DFT results

| compound | symmetry | method | remark | energy of mixing ΔE_mix (reference states: RbIr2As2 and RbFe2As2, both in space group I4/mmm) [meV per atom] |
|---|---|---|---|---|
| Rb2FeIr3As4 | C222, no. 21 | r2SCAN meta-GGA | doubtful | -3.780 |